DFT (r2SCAN) gives a neutral Al-on-As antisite (site 2 of 3) in Ga5AlAs3Sb3 [Pm] (24-atom cell) a mean outward relaxation of the nearest neighbours around the defect of 0.007 angstrom and a largest displacement of a host atom of 0.063 angstrom.
vdW-DF3-opt1 predicts that CaMgS2O8 [P-3m1] has an electron effective mass of 0.62 m0.
hybrid DFT (HSE06) predicts that neutral Mg_{Ca} in Ca3Mg2Au3 [P6_3/mcm] (32-atom supercell) has a density of states N(E) averaged over approximately E_F ± 0.4 eV of 0.446 states/eV per atom.
DFT (r2SCAN) predicts that neutral V_{Ga} (site 1 of 3) in In2Ga3Al2Sb7 [Imm2] (28-atom supercell) has a mean outward relaxation of the nearest neighbours around the defect of -0.296 angstrom and a largest displacement of a host atom of 0.335 angstrom.
optB88-vdW predicts that Ga_{Ge} in BaSrPtGe [R3m] (1 of 7 replaced) has a ΔE_sub of 0.1 eV.
rVV10 predicts that an atomically thin sheet of Hf2ZrTiSe8 [C2/m] (1L) has an ionization potential of 5.6 eV.
vdW-DF2 predicts that Y3LuZn4P4O4 [Pm] (remark: doubtful: it includes the strain energy of another functional's geometry) has an energy relative to the composition-weighted average of LuZnPO and YZnPO in their R-3m forms of 0.073 meV/atom.
optB88-vdW predicts that Au2AlGaS4 [I222] has an average volume per atom of 22 A^3/atom.